DFT results

At the r2SCAN with HSE06 band edges level, a Se antisite on the Cd site in CdZn₄Se₅ (I4̄m2) (in the growth limit that most favours this defect) shows an E_form at the VBM (q = +2) of 0.84 eV, an E_form at the VBM (q = +1) of 0.91 eV, an E_form at the VBM (q = 0) of 1.40 eV, an E_form at the VBM (q = -1) of 3.10 eV and an E_form at the VBM (q = -2) of 4.82 eV.

At the r2SCAN+rVV10 level, a dilute La solute in SrMnBi2 (I4/mmm) (remark: it replaces Sr) shows an E_sol at the solubility limit of -0.02 eV and a solute relaxation volume of -4.1 Å³ per solute atom.

According to DFT-r2SCAN, the (010) surface of Sr₄Hf₃SnO₁₂ (P1̄) (terminated by 2 O over Sr₂HfSnO₂, from the bulk band edges) has an ionisation energy of 6.7 eV.

At the r2SCAN+rVV10 level, SrCa₂Br₆ (C2/m) shows a single-layer thickness (outermost atoms, center to center) of 3.21 Å, an interlayer spacing in the crystal of 6.16 Å and a min. interlayer contact length of 3.79 Å.

According to DFT-HSE06, the (111) surface of Ba₄InNbO₈ (Cmmm) (terminated by O over 2 Ba, from the bulk band edges) has a conduction band minimum below the vacuum level of 0.0 eV.

According to DFT-r2SCAN, Sc₂BiSe (R3̄m) has a DOS at E_F with SOC of 0.53 per eV per atom.

According to DFT-r2SCAN, the (111) surface of L12 FePt3 (Pm-3m) (ending in FePt3 over FePt3) has an average surface stress (f_xx + f_yy)/2 (positive in tension) of 3.5 N/m.

At the DFT-r2SCAN level, the (101̄0) surface of Ba₃P₆O₆N₈ (P3̄) (terminated by P over O) shows a surface energy σ of 0.8 J m-2.